Within r2SCAN+rVV10, the reaction Mo(NtBu)2(NMe2)2 → Mo(NtBu)2(NMe2)* + NMe2* (with further changes of bonds; Mo(NtBu)2(NMe2)2 = bis(tert-butylimido)bis(dimethylamido)molybdenum) on Cu2O(100) with 5.6 bridging OH per nm² (a model of copper's native oxide) (1.43 nm² cell) (remark: this method missed its lab check on barriers; a lower path may exist) is found to have an activation barrier (from the adsorbed state) of 0.98 eV and a transition-state energy (relative to the separated reactants) of -0.36 eV.